DFT results

With MS2, we obtain for Pb2HfTiO6 [Pmm2] (+0.8% biaxial strain in the (001) plane) (remark: doubtful) a hole mass (harmonic mean over directions) of 0.546 m_e.

Calculations on HfZrTi2O8 [Pm, No. 6] with DFT-PBEsol (remark: doubtful) yield a hole mass (harmonic mean over directions) of 1.623 m_e.